compound & space group & case & method & highest power factor over relaxation time (300 K) [×10¹⁰ W/(m K² s)] & highest power factor over relaxation time (600 K) [×10¹⁰ W/(m K² s)] & highest power factor over relaxation time (900 K) [×10¹⁰ W/(m K² s)] \\
\hline
Ag2SiS3 & Cmc21 & electrons & HSE06 + SOC & 2.1 & 5.7 & 10 \\